DFT results

When tetrakis(ethylmethylamido)hafnium adsorbed on a full inhibitor layer of acetic acid (bound by AcOH → C2H3O2* + ½ H2; 7.6 per nm²), less one molecule per cell, on Ru (0001), bare (cell footprint 1.57 nm²) is calculated with r²SCAN+rVV10, the d_min(H_molecule–H_inhibitor) is 2.20 Å, the height of the precursor Hf atom above the topmost heavy atom of the undisturbed layer is 3.9 Å and the net molecular charge in the adsorbed state (Bader partitioning) is 0.01 e.